First-principles data

With N12, we obtain for As6 Os5 Ru4 (R3) (remark: doubtful: it includes the strain energy of another functional's geometry) an energy of mixing from Ru3As2 and Os3As2 in the P-3m1 structure of 0.469 meV/atom.